tetragonal ZrHfSi2O8 in I-4m2, tetragonal, neutral O vacancy (V(O)) (site 1 of 2), 36-atom cell, from the pure elements | DFT-LDA (remark: doubtful) | formation energy 6.23 eV
trigonal molybdenum phosphide (MoP) in P3m1, trigonal, neutral P vacancy (V(P)), 36-atom cell | DFT (PBE) | density of states within about 0.4 eV of the Fermi level 0.526 states/eV per atom
t-ZrO2 | DFT (PBE) | lattice constant a 3.620 Å | lattice constant c 5.280 Å [measured: a = 5.11 Å (tetragonal, face-centred fluorite-type cell)]
GaAl3 intermetallic, film, in (100) orientation,, about 13 Å thick ({211} on the underlying cubic axes), with In for the outermost Ga | DFT (PBEsol) | density of states within about 0.2 eV of the Fermi level 0.420 states/eV per atom
trigonal zirconium titanium nitride (ZrTi2N3) in P-3m1, trigonal, neutral Zr vacancy (V(Zr)), 24-atom cell, from the pure elements | DFT-LDA (remark: doubtful: it includes the strain energy of another functional's geometry) | formation energy 3.65 eV
rhombohedral potassium copper niobium oxide (KCuNb2O6) in R32, rhombohedral | DFT (PBE) | electron effective mass 0.49 m_e
rhombohedral titanium nickel silicide (TiNiSi4) in R-3m, rhombohedral, (11-20) slab, 3.6 Å film | DFT (PBEsol) | density of states within about 0.2 eV of the Fermi level 0.491 states/eV per atom
lonsdaleite Si(0001) surface, 15.8 Å film, hydrogen-capped | DFT (PBEsol) | distance between the film's outermost nuclei other than H 13.39 Å | shortest distance between two atoms other than H 2.340 Å
orthorhombic Al2GaP2As(010) surface in Imm2, orthorhombic, 3.9 Å film | r2SCAN+D3(BJ) | ionization potential 5.85 eV
orthorhombic vanadium tungsten molybdenum silicide (VWMoSi6) in Fmm2, orthorhombic, (100) slab, 9.0 Å film | DFT (PBE) (remark: doubtful: it includes the strain energy of another functional's geometry) | surface energy 2.20 J/m2
trigonal W4SSe7 in P3m1, trigonal, neutral Se vacancy (V(Se)) (site 2 of 7), 36-atom cell | PBE0@PBE | computed gap between filled and empty levels 1.419 eV
rhombohedral indium gallium sulfide (InGa3S6) in R3, rhombohedral | HSE06@PBE | computed band gap 1.03 eV
trigonal Si2CGe in P3m1, trigonal, neutral Si on the C site (Si(C)), under +2% of biaxial strain in the (0001) plane (on the ordered crystal's own axes), 36-atom cell, from the pure elements | DFT (PBEsol) | formation energy -1.40 eV
tetragonal barium strontium titanium oxide (Ba2SrTi3O9) in P4mm, tetragonal, neutral Ti vacancy (V(Ti)) (site 1 of 3), 30-atom cell, from the pure elements | PW91 (remark: doubtful: it includes the strain energy of another functional's geometry) | formation energy 14.36 eV
tetragonal Hg2TeS in P-4m2, tetragonal | DFT-LDA | energy of mixing from HgTe and HgS in the F-43m structure 31.91 meV/atom
rhombohedral indium aluminum oxide (InAlO3) in R3m, rhombohedral | DFT (PBEsol) | lowest optical phonon at the zone centre (negative if imaginary) 179.9 cm⁻¹ | mean electronic relative permittivity 4.011 | long-wavelength refractive index (mean over directions) 2.003 | birefringence (extraordinary less ordinary index) -0.068